First-principles data

With r²SCAN ΔSCF on r²SCAN+rVV10 geometries, we obtain for an O atom (in C4H10AlO4; bonded to 2 O) of the adsorbed product of the step O-AlMe(OiPr)* + O3 → O-Al(OiPr)(OOOMe)* (earlier: AlMe2(OiPr) monomer binds at O-H and loses Me as CH4) on α-cristobalite SiO2(101) surface with 4.9 single silanol groups per nm² (at a coverage of 0.61/nm²) (remark: its lab check passed, but had no case like this; the product may have lower forms) an initial-state part of the O 1s shift (relative to the substrate's own line) of 3.13 eV.